First-principles data

wurtzite ZnSe (at p = 4 GPa) was studied in PET-OMAD-S (machine-learned potential), where its bulk modulus K equals 79 GPa. When ZnSe (zincblende, F-43m) at ambient pressure is measured, the bulk modulus is 64.7 GPa (low-temperature limit).
Within DFT-LDA, Y2SSe2 (R-3m) is found to have a bulk modulus K of 36 GPa.
Within PET-OMat-S (machine-learned potential), W3MoC4 (Pmm2) is found to have a bulk modulus K of 368 GPa.
Sr2RuZnO6 (C2/m) was studied in GGA-PBEsol, where its bulk modulus K equals 147 GPa.
Ga2GeTe (I-42d) was studied in PET-MAD-S 1.6 (machine-learned potential), where its bulk modulus K equals 54 GPa.
Within GGA-PBEsol, In2Ga2PSb3 (R3m) is found to have a bulk modulus K of 52 GPa.
Within HSE, NbWMo2 (P4/mmm) is found to have a bulk modulus K of 273 GPa.
MgBeGe2As4 (I-4) was studied in GGA-PBEsol, where its bulk modulus K equals 65 GPa.
Within GGA-PBEsol, TaMoIr2 (Cmmm) is found to have a bulk modulus K of 318 GPa.
Within GGA-PBEsol, Ra3Sr3Te2O4 (P-1) is found to have a bulk modulus K of 30 GPa.
Cd2GeSiAs4 (I-42m) was studied in MACE-MPA-0 (machine-learned potential), where its bulk modulus K equals 51 GPa.
Within PET-OMat-S (machine-learned potential), Cs2NaLiTeSe (I212121) is found to have a bulk modulus K of 15 GPa.
Within rVV10, SiBiSe3 (R-3) is found to have a bulk modulus K of 30 GPa.
Within PET-MAD-S 1.6 (machine-learned potential), Nb2Ru (I4/mmm) is found to have a bulk modulus K of 178 GPa.
Within GGA-PBEsol, rock-salt BaTe (Fm-3m) is found to have a bulk modulus K of 32 GPa. Experimentally, it has a bulk modulus of 30.5 GPa (rock-salt).
Within SG4, MgBeSnPbP2As2 (P1) is found to have a bulk modulus K of 61 GPa.